First-principles data

clean (110) facet of Mo, inhibitor layer of pinacolborane (bound by HBpin → BC6H12O2* + ½ H2), in-plane cell area 1.54 nm² by RPBE//r2SCAN+rVV10 (remark: r2SCAN+rVV10 missed its lab check on layers' densities and losses) → saturation coverage (until sites run out or further molecules gain over 1.5 eV less than the first) 2.6 molecules per nm²
clean (0001) facet of Ru, reaction Ru(EtCp)2 → C14H17Ru* + H* (by C-H scission; Ru(EtCp)2 = bis(ethylcyclopentadienyl)ruthenium) at a full inhibitor layer of p-toluidine (bound by toluidine → C7H8N* + ½ H2; 1.9 per nm²), in-plane cell area 1.57 nm² by r2SCAN+rVV10 → Bader charge of the reacting C atom at the transition state -0.24 e, Bader charge of the reacting H atom at the transition state -0.02 e
amorphous SiO2 with 4.1 OH per nm², reaction O-[C5H10F3Si]* + MoCl5 → O-MoCl4* + [C5H10F3Si]Cl at a full inhibitor layer of (dimethylamino)dimethyl(3,3,3-trifluoropropyl)silane (bound by SiMe2(C2H4CF3)(NMe2) + H* → SiC5H10F3* + C2H7N; 2.1 per nm²), 1.45 nm² cell by r2SCAN+rVV10 (remark: one patch of a glass that a learned potential made; the slab has a lower form) → reacting Si-Cl distance at the transition state 2.50 Å, reacting Mo-O distance at the transition state 2.24 Å, reacting Si-O distance at the transition state 2.01 Å, reacting Mo-Cl distance at the transition state 2.37 Å
pristine (100) surface of TiN, dicarbonyl(cyclopentadienyl)(ethyl)ruthenium adsorbed on a full inhibitor layer of acetylacetone (enol) (bound by Hacac → C5H7O2* + ½ H2; 3.4 per nm²), cell footprint 1.78 nm², gas pressure set to 10 Pa by transition-state theory on optB88-vdW//r2SCAN+rVV10 (remark: not checked against measurements; its electronic state is in doubt; with estimated vibrations) → log10 of the equilibrium fractional coverage by the intact molecule, ignoring reactions (250 °C) -8.5
wurtzite CoO(0001) with 5.7 bridging OH per nm² (a model of cobalt's native oxide), bis(acetylacetonato)dicarbonylruthenium adsorbed, 1.40 nm² cell by optB88-vdW//r2SCAN+rVV10 (remark: not checked against measurements; a lower, reacted state exists; this method nearly closes the oxide's gap) → molecular adsorption energy (negative if bound) -1.11 eV
Cl-terminated Si0.5Ge0.5(100)-(2×1) (one Cl per dimer atom), reaction Cl* + SiH3Cl → H* + SiH2Cl2, cell footprint 1.22 nm², gas pressure set to 10 Pa by transition-state theory on r2SCAN+rVV10 (remark: this method missed its lab check on sticking probabilities; one random arrangement of the alloy) → Arrhenius activation energy of the reaction from the adsorbed state (250 °C) 1.38 eV, log10 of the prefactor of the reaction from the adsorbed state in s⁻¹ (250 °C) 11.0, log10 of the rate constant of the reaction from the adsorbed state in s⁻¹ (250 °C) -2.3, log10 of the reverse rate constant in s⁻¹ (250 °C) -0.2, log10 of the reaction probability per collision (250 °C) -16.2
a-Si3N4 with an areal density of 4.3 per nm² for NH2 and 4.3 per nm² for NH, tricarbonyl(trimethylenemethane)ruthenium adsorbed on a full inhibitor layer of octylphosphonic acid (bound by OctPO3H2 + NH2* → PC8H18O3* + NH3; 4.3 per nm²), less one molecule per cell,, in-plane cell area 1.16 nm² by optB88-vdW//r2SCAN+rVV10 (remark: not checked against measurements; energies may be too low, as the slab itself rearranged; one patch of a glass that a learned potential made; the reference layer relaxed to a lower form; the slab has a lower form) → molecular adsorption energy (negative if bound) -0.94 eV
hydrogen-terminated silicon (110) surface with one H atom on each topmost Si, reaction Si-H* + Hf(MeCp)2Me(OMe) → Si-Me* + HfH(MeCp)2(OMe) (Hf(MeCp)2Me(OMe) = methoxo(methyl)bis(methylcyclopentadienyl)hafnium), cell footprint 1.25 nm², gas pressure set to 10 Pa by transition-state theory on ωB97M-V//r2SCAN+rVV10 (remark: r2SCAN+rVV10 missed its lab check on sticking probabilities; with estimated vibrations) → log10 of the rate constant of the reaction from the adsorbed state in s⁻¹ (250 °C) -8.7
Cu2O(100) with 5.6 bridging OH per nm² (a model of copper's native oxide), carrying the product of MoCp2H2 → MoH(C5H5)2* + H*, H2 adsorbed, 1.43 nm² cell by HSE06-D3(BJ)//r2SCAN+rVV10 (remark: not checked against measurements) → molecular adsorption energy (negative if bound) -0.12 eV
a-MoO3 with 4.1 OH/nm² (Mo native oxide model), reaction O-H* + Ru(EtCp)2 → O-Ru(EtCp)* + EtCpH (Ru(EtCp)2 = bis(ethylcyclopentadienyl)ruthenium) at a full inhibitor layer of 3-hexyne (bound by hexyne + H* → C6H11*; 2.7 per nm²), in-plane cell area 1.46 nm² by r2SCAN+rVV10 (remark: not checked against measurements; a higher saddle may lie on the way; a lower path may exist; from a constrained structure, not a true saddle; one patch of a glass that a learned potential made) → transition-state energy (relative to the separated reactants) 1.67 eV, activation barrier (from the adsorbed state) 2.35 eV, shift of the transition-state energy by the inhibitor (inhibited less uninhibited surface, each at its best site) 1.80 eV
OH-terminated amorphous HfO2 (6.7 OH nm⁻²), (cyclopentadienyl)tris(dimethylamido)zirconium adsorbed on a full inhibitor layer of (dimethylamino)trimethylsilane (bound by SiMe3(NMe2) + H* → SiC3H9* + C2H7N; 2.5 per nm²), cell footprint 1.19 nm², gas pressure set to 10 Pa by transition-state theory on r2SCAN+rVV10 (remark: not checked against measurements; one patch of a glass that a learned potential made; with estimated vibrations) → log10 of the equilibrium fractional coverage by the intact molecule, ignoring reactions (250 °C) -8.4
clean (110) facet of W, tricarbonyl(cycloheptatriene)molybdenum adsorbed on a full inhibitor layer of butanal (bound by butanal → C4H7O* + ½ H2; 4.0 per nm²), cell footprint 1.48 nm², gas pressure set to 10 Pa by transition-state theory on optB88-vdW//r2SCAN+rVV10 (remark: not checked against measurements; with estimated vibrations) → log10 of the equilibrium fractional coverage by the intact molecule, ignoring reactions (250 °C) -8.1
OH-terminated amorphous Al2O3 (7.2 OH nm⁻²), reaction [C8H17O3P]H* + MoCl5 → [C8H17O3P]MoCl4* + HCl at a full inhibitor layer of octylphosphonic acid (bound by OctPO3H2 → OctPO3H2*; 4.5 per nm²), less one molecule per cell,, cell footprint 1.11 nm², gas pressure set to 10 Pa by transition-state theory on rev-vdW-DF2//r2SCAN+rVV10 (remark: not checked against measurements; a chelated product may be lower; from a constrained structure, not a true saddle; one patch of a glass that a learned potential made; the products lie above the transition state; the reference layer relaxed to a lower form; the separated products may be too high; the slab has a lower form; with estimated vibrations) → log10 of the net rate per site in s⁻¹, ignoring competing reactions (250 °C) 2.6, log10 of the net rate per site in s⁻¹, ignoring competing reactions (400 °C) 1.5, log10 of the net rate per site in s⁻¹, ignoring competing reactions (550 °C) 0.8
clean (111) facet of Cu, H2O adsorbed on a full inhibitor layer of 1,3-dimethylimidazol-2-ylidene (bound by IMe → C5H7N2* + ½ H2; 3.4 per nm²), in-plane cell area 1.48 nm² by r2SCAN+rVV10 (remark: this method missed its lab check on layers' densities and losses) → molecular adsorption energy (negative if bound) -0.48 eV
clean (111) facet of Rh, reaction Ru(EtCp)2 → C14H17Ru* + H* (by C-H scission; Ru(EtCp)2 = bis(ethylcyclopentadienyl)ruthenium) at a full inhibitor layer of aniline (bound by aniline → C6H6N* + ½ H2; 3.0 per nm²), in-plane cell area 0.99 nm² by rev-vdW-DF2//r2SCAN+rVV10 (remark: not checked against measurements; its electronic state is in doubt; r2SCAN+rVV10's magnetism here may be an artefact) → transition-state energy (relative to the separated reactants) 0.87 eV, shift of the transition-state energy by the inhibitor (inhibited less uninhibited surface, each at its best site) 2.30 eV, reaction energy (from the separated reactants to the adsorbed products) 0.66 eV
pristine (110) surface of NiAl, reaction Ru(tmm)(CO)3 → Ru(CO)3* + tmm* (Ru(tmm)(CO)3 = tricarbonyl(trimethylenemethane)ruthenium), in-plane cell area 0.92 nm² by optB88-vdW//r2SCAN+rVV10 (remark: r2SCAN+rVV10 missed its lab check on barriers; a higher saddle may lie on the way; the saddle covers only part of the step; the saddle may be that of another motion) → transition-state energy (relative to the separated reactants) -0.71 eV
OH-terminated amorphous Ta2O5 (4.7 OH nm⁻²), reaction O-H* + MoCl5 → O-MoCl4* + HCl at a full inhibitor layer of butanethiol (bound by BuSH + OH* → C4H9S* + H2O; 3.1 per nm²), cell footprint 1.27 nm², gas pressure set to 10 Pa by transition-state theory on r2SCAN+rVV10 (remark: not checked against measurements; from a constrained structure, not a true saddle; one patch of a glass that a learned potential made; the reference layer relaxed to a lower form; the slab has a lower form; with estimated vibrations) → log10 of the prefactor of the reaction from the adsorbed state in s⁻¹ (400 °C) 13.5
clean (111) facet of Ir, MoCl5 adsorbed on a full inhibitor layer of aniline (bound by aniline → aniline*; 1.3 per nm²), less one molecule per cell,, in-plane cell area 1.59 nm² by transition-state theory on optB88-vdW//r2SCAN+rVV10 (remark: not checked against measurements; with estimated vibrations) → Arrhenius activation energy of molecular desorption (400 °C) 3.53 eV, log10 of the rate constant of molecular desorption in s⁻¹ (250 °C) -14.9, log10 of the rate constant of molecular desorption in s⁻¹ (400 °C) -7.3, log10 of the rate constant of molecular desorption in s⁻¹ (550 °C) -2.5
Ge(100)-(2×1) surface with two H per dimer (one on each atom) versus an amorphous SiO2 surface with 4.1 OH sites per nm², initial uptake of tricarbonyl(trimethylenemethane)ruthenium with no inhibitor, 10 Pa precursor partial pressure by transition-state theory on r2SCAN+rVV10 (no better than guessing on published processes) (remark: this method missed its lab check on sticking probabilities; first steps on ideal surfaces, not a film's selectivity; one patch of a glass that a learned potential made; the limits are for a further step that takes 1 s or no time; the reference surface relaxed to a lower form; the slab has a lower form; this approach missed its lab check on selectivity) → lower limit of log10 of the uptake rate on H-terminated Ge over that on SiO2 (250 °C) -6.7, lower limit of log10 of the uptake rate on H-terminated Ge over that on SiO2 (350 °C) -5.2, upper limit of log10 of the uptake rate on H-terminated Ge over that on SiO2 (250 °C) -5.2, upper limit of log10 of the uptake rate on H-terminated Ge over that on SiO2 (350 °C) -1.9
OH-terminated amorphous InGaZnO4 (6.9 OH nm⁻²), reaction O-H* + Hf(OtBu)4 → O-Hf(OtBu)3* + tBuOH (Hf(OtBu)4 = tetrakis(tert-butoxo)hafnium), cell footprint 2.33 nm², gas pressure set to 10 Pa by transition-state theory on r2SCAN+rVV10 (remark: this method missed its lab check on sticking probabilities; one patch of a glass that a learned potential made; the slab has a lower form) → log10 of the reverse rate constant in s⁻¹ (250 °C) 12.8, log10 of the reaction probability per collision (250 °C) 0.0
bare Co(0001), reaction Si(nPr)(OMe)3 → C6H15O3Si* + H* (by C-H scission; Si(nPr)(OMe)3 = trimethoxy(propyl)silane), 1.47 nm² cell by rev-vdW-DF2//r2SCAN+rVV10 (remark: r2SCAN+rVV10 missed its lab check on barriers) → activation barrier (from the adsorbed state) 0.79 eV, transition-state energy (relative to the separated reactants) -0.37 eV
amorphous WO3 with 4.1 OH per nm² (a model of tungsten's native oxide), carrying the product of O-H* + Ru(EtCp)(NC4H4) → O-Ru(EtCp)* + pyrrole, reaction Ru(EtCp)* + H2 → RuH* + EtCpH, 1.46 nm² cell, gas at 10 Pa by transition-state theory on r2SCAN+rVV10 (remark: not checked against measurements; a structure isn't fully relaxed; one patch of a glass that a learned potential made; the reference surface relaxed to a lower form; with estimated vibrations) → Arrhenius activation energy of desorption of the gaseous product (250 °C) 3.40 eV, log10 of the prefactor of desorption of the gaseous product in s⁻¹ (250 °C) 18.9, log10 of the rate constant of desorption of the gaseous product in s⁻¹ (250 °C) -13.8
hydroxylated m-ZrO2(-111), bridging OH coverage 4.5 nm⁻², reaction Si(nPr)(OMe)3 → Si(nPr)(OMe)2* + OMe* (with one of the surface's OH pulled off it and onto the Si; Si(nPr)(OMe)3 = trimethoxy(propyl)silane), in-plane cell area 1.33 nm² by HSE06-D3(BJ)//r2SCAN+rVV10 (remark: not checked against measurements) → reaction energy (from the separated reactants to the adsorbed products) -2.13 eV